DFT results

When monoclinic aluminium niobate (uniaxial strain ε = +1% along [100]) is calculated with DFT (PBE), the energy relative to the unstrained structure is 0.736 meV atom⁻¹ and the uniaxial stress (+ tensile, − compressive) is 2.035 GPa.
We ran DFT-LDA on rhombohedral ordered InSe<sub>0.5</sub>S<sub>0.5</sub> (space group R3m, No. 160) (+2.25% [1-100]/[0001] shear strain) and found that its energy relative to the unstrained structure is 0.652 meV atom⁻¹ and its shear stress component is 0.360 GPa.
We ran PET-OMAD-S (machine-learned potential) on magnesia (MgO) ((111)-plane biaxial strain: -1.2%) and found that its energy relative to the unstrained structure is 3.517 meV atom⁻¹ and its direction-averaged in-plane stress σ<sub>ip</sub> (positive for tension) is -5.059 GPa.
We ran MACE-MPA-0 (machine-learned potential) on orthorhombic CoAgCu<sub>3</sub> (space group Imm2, No. 44) (uniaxial ε_[010] = -1.5%, ε<sub>⊥</sub> = 0) and found that its energy relative to the unstrained structure is 1.405 meV atom⁻¹ and its uniaxial stress (+ tensile, − compressive) is -2.308 GPa.